Calculated properties

Calculations on CCCHCHCCC on Mo(110) with rev-vdW-DF2 (remark: this method missed its lab check) yield a formation energy relative to CH$_{4}$(g) and H$_{2}$(g) of 6.09 eV.
Calculations on wurtzite AlN with Zn on 8.33% of the cation sites and V on 4.17% of the cation sites (stress-free, one quasi-random Al42Zn4V2N48 cell) with DFT (r2SCAN) (remark: the same calculation in r2SCAN+rVV10 missed its lab check) yield a thickness-extensional coupling factor squared, k_t² of 5.4 %.